Within r²SCAN, Zn on Ga's site next to interstitial H in zinc-blende GaSb [F-43m] (charge 0, C3v symmetry, atom: the defect's H, with 1 Sb and 1 Zn as neighbours) is found to have a Sb-H-Zn angle of 178 deg.